Crystal; Symmetry; System; Method; Computed smallest direct gap [eV]
MgSn2O3; Pmmn; sheet, 1 layer; r2SCAN+rVV10; 2.925